Formula, Case, Functional, Remark, Infrared intensity per cell for polarization perpendicular to the surface [km/mol]
α-cristobalite SiO2(101) with 4.9 single silanols per nm², "band of the antisymmetric Si-O stretch of O bonded to two Si (one mode per cell) at the reacting site after the step O-SiMe3* + SiH2Cl2 → O-SiH2Cl* + SiMe3Cl (earlier: SiMe3(NMe2) binds at O-H and loses NMe2 as HNMe2), 1.6 nm² cell", r2SCAN+rVV10, not checked against measurements; the product may have lower forms, 290